Calculated properties

Crystal	Space group	System	Method	Remark	Result
tetragonal TaNi<sub>2</sub>Si<sub>3</sub>	P-4m2, no. 115	-	LDA	-	density of electronic states g(E) within roughly 0.2 eV on either side of the Fermi level 0.485 states/eV per atom
triclinic Co<sub>3</sub>Nb<sub>2</sub>O<sub>8</sub>	P-1, no. 2	-	PBEsol	doubtful: two programs disagree under PBEsol	net spin moment 0.69 μB/atom
Ta2WNb2	I4mm	-	HSE06	-	density of electronic states g(E) within roughly 0.2 eV on either side of the Fermi level 0.980 states/eV per atom
rhombohedral W<sub>2</sub>GaC	R3m, no. 160	-	OFR2	-	atomic volume 12.9 Å3/atom
tetragonal Zn<sub>2</sub>GeTe<sub>4</sub>	I-42m, no. 121	uniaxially strained by +1.5% along [100]	r2SCAN	-	lowest zone-centre optic mode frequency (negative when imaginary) 56.02 cm⁻¹
tetragonal BaRh<sub>2</sub>GeAs	I4mm, no. 107	(001) in-plane biaxial strain of -1.5%	LDA	-	density of electronic states g(E) within roughly 0.2 eV on either side of the Fermi level 0.444 states/eV per atom
Na2LaO6I	R-3	+2% biaxial strain in the (11-20) plane, other dimensions held	HSE06	-	calculated band gap 4.17 eV
rhombohedral GdScO<sub>2</sub>	R-3m, no. 166	pressure: 8 GPa	optB86b-vdW+U	-	highest spin magnetic moment among all atomic sites 6.842 μB
tetragonal La<sub>2</sub>Rh<sub>4</sub>NiPdB<sub>2</sub>	I4/mmm, no. 139	-	PBEsol	-	density of electronic states g(E) within roughly 0.4 eV on either side of the Fermi level 0.226 states/eV per atom; Hill shear modulus 59.98 GPa; Hill-averaged Young's modulus 161.6 GPa; maximum zone-centre phonon frequency ω<sub>max</sub> of the modelled cell 602.4 cm⁻¹; mixing energy relative to LaRh<sub>2</sub>NiB and LaRh<sub>2</sub>PdB in the P4/mmm structure -0.309 meV/atom; Voigt-Reuss-Hill Poisson ratio ν<sub>VRH</sub> 0.347
rhombohedral Ir<sub>4</sub>Co	R-3m, no. 166	-	PBEsol	-	atomic volume 13.4 Å3/atom
rhombohedral AcOH	R-3m, no. 166	-	r2SCAN	-	calculated band gap 3.67 eV
rhombohedral ordered Cd<sub>0.75</sub>Zn<sub>0.25</sub>Se	R3m, no. 160	with the lattice vectors of Cd<sub>3</sub>ZnS<sub>4</sub>	BLYP	-	calculated minimum direct band gap 0.849 eV